We ran HSEsol on Sc16Se32Sr7Te (P-1) and found that its volume is 27 Å³/atom.

When GeLi4Mg2S8Si3Te4 (P1) is calculated with HSE06, the computed min. direct gap is 2.20 eV and the computed band gap including spin-orbit coupling is 2.14 eV.

When ThCu2Zn3 (P6/mmm) is calculated with r2SCAN, the magnetic moment is 0.0 μB/atom.

We ran r2SCAN-L on B2MgO6Si (R-3) (element: O) and found that its derivative of the average ¹⁷O chemical shielding with respect to volume strain is -0.97 ppm per % and its greatest oxygen-17 NMR shielding span is 131 ppm.

We ran r2SCAN on the (101) surface plane of Si9Sn (P2_1) and found that its surface energy per unit area is 1.3 J/m^2.

When O5Pm4Se (P-3m1) is calculated with r2SCAN, the formation energy is -3.5 eV/atom.

We ran r2SCAN on As2Co2CsNi4Si4Th2 (I4/mmm) and found that its volume is 18 Å³/atom.

We ran r2SCAN on La2PdGa (Amm2) and found that its computed E_g is 0.0 eV.

When TaReO6 (P21) is calculated with HSE06, the computed E_g is 2.3 eV.

We ran r2SCAN+U on BaK2O16P4V2 (P-1) and found that its shear modulus μ is 31 GPa and its modulus of elasticity in tension is 77 GPa.

When Ru3BeO (P3m1) (no spin) is calculated with r2SCAN, the formation energy is -1.1 eV/atom.

When Ba3Nb32O56V (Pm) is calculated with HSE06, the computed E_g is 0.7 eV.